Calculated properties

crystal  method  result
C-for-S substitution in suspended single-layer penta-PdS2  HSE06 hybrid DFT  most stable charge with Fermi level in mid gap 0.00 e; only stable charge 0.00 e
double sulfur vacancy on adjacent sites of one atomic plane in suspended monolayer 2H-MoS2  dielectric-dependent range-separated hybrid r2SCAN  most stable charge with Fermi level in mid gap 0.00 e; highest stable charge 1 e; lowest stable charge -1 e
In on Bi's site in free-standing monolayer BiOCl  HSE06 hybrid DFT  most stable charge with Fermi level in mid gap 0.00 e; highest stable charge 2 e; lowest stable charge -2 e
Ti_Mo point defect in suspended monolayer 2H-MoTe2  dielectric-dependent range-separated hybrid r2SCAN  most stable charge with Fermi level in mid gap -1 e; highest stable charge 1 e; lowest stable charge -2 e
an adatom of S on the Se face on free-standing monolayer WSSe (Janus 2H)  dielectric-dependent range-separated hybrid r2SCAN  most stable charge with Fermi level in mid gap 0.00 e; highest stable charge 0.00 e; lowest stable charge -1 e
freestanding 1T-SnS2 monolayer with one Pd adatom  HSE06 hybrid DFT  most stable charge with Fermi level in mid gap 0.00 e; highest stable charge 2 e; lowest stable charge 0.00 e
Re_Mo–H_ad complex in free-standing monolayer 2H-MoSe2  rev-vdW-DF2  most stable charge with Fermi level in mid gap 0.00 e
Pd on Pt's site beside a vacancy of Se in free-standing monolayer 1T-PtSe2  HSE06 hybrid DFT  most stable charge with Fermi level in mid gap 0.00 e; highest stable charge 1 e; lowest stable charge -1 e
intralayer N interstitial in free-standing monolayer 1T-SnSe2  dielectric-dependent range-separated hybrid r2SCAN  most stable charge with Fermi level in mid gap 0.00 e; highest stable charge 1 e; lowest stable charge -1 e
Be on B's site in free-standing monolayer h-BN  dielectric-dependent range-separated hybrid r2SCAN  most stable charge with Fermi level in mid gap -1 e; highest stable charge 1 e; lowest stable charge -1 e
S substitutional at the Ti site of freestanding single-layer TiS3  rev-vdW-DF2  most stable charge with Fermi level in mid gap 0.00 e
H_ad on free-standing ML GaS  r2SCAN+rVV10  most stable charge with Fermi level in mid gap 1 e